Simulation summary

## ZnAg2SiTe4 (I-4, no. 82)
r2SCAN+rVV10 results
Ag RMS displacement per axis at 298 K: 0.174 Å
Zn RMS displacement per axis at 298 K: 0.141 Å
Si RMS displacement per axis at 298 K: 0.110 Å
Te RMS displacement per axis at 298 K: 0.127 Å

## MnSiO3 (P21/c)
r2SCAN+U results
Mn RMS displacement per axis at 298 K: 0.089 Å
Si RMS displacement per axis at 298 K: 0.070 Å
O RMS displacement per axis at 298 K: 0.091 Å

## Ta6Ba3Si4O26 (P-62m, no. 189)
r²SCAN results
Ba RMS displacement per axis at 298 K: 0.089 Å
Ta RMS displacement per axis at 298 K: 0.062 Å
Si RMS displacement per axis at 298 K: 0.060 Å
O RMS displacement per axis at 298 K: 0.088 Å

## MnCa2SbO6 (P2_1/m, no. 11)
r2SCAN+U results
Ca RMS displacement per axis at 298 K: 0.083 Å
Mn RMS displacement per axis at 298 K: 0.064 Å
Sb RMS displacement per axis at 298 K: 0.053 Å
O RMS displacement per axis at 298 K: 0.082 Å

## MoO2F2 (Cmcm)
r2SCAN+rVV10 results
Mo RMS displacement per axis at 298 K: 0.080 Å
O RMS displacement per axis at 298 K: 0.111 Å
F RMS displacement per axis at 298 K: 0.117 Å

## CoYF5 (C2/c, no. 15)
r2SCAN+U results
Y RMS displacement per axis at 298 K: 0.077 Å
Co RMS displacement per axis at 298 K: 0.080 Å
F RMS displacement per axis at 298 K: 0.135 Å

## Rb2Zn(H2P2O7)2·2H2O (P-1, no. 2)
r²SCAN results
Rb RMS displacement per axis at 298 K: 0.160 Å
Zn RMS displacement per axis at 298 K: 0.116 Å
H RMS displacement per axis at 298 K: 0.177 Å
P RMS displacement per axis at 298 K: 0.113 Å
O RMS displacement per axis at 298 K: 0.143 Å

## Sr2Mn(BO3)2 (C2/m)
r2SCAN+U results
Sr RMS displacement per axis at 298 K: 0.083 Å
Mn RMS displacement per axis at 298 K: 0.080 Å
B RMS displacement per axis at 298 K: 0.075 Å
O RMS displacement per axis at 298 K: 0.091 Å